DFT results

compound	space group	functional	bulk modulus [GPa]
P2 Sc1 Zr1	R$\bar{3}$m, no. 166	PET-OMat-S (machine-learned potential)	114